First-principles data

At the WC level, the SnPb₄S₅ (1 1 0) surface (space group I4/m) (slab thickness = 13.1 Å) shows a theoretical minimum direct band gap of 1.141 eV.

According to DFT-r2SCAN, the (010) surface of Pb4Cd2S3Se3 (space group C2/m) (12.4 Å film) has a theoretical minimum direct band gap of 1.555 eV.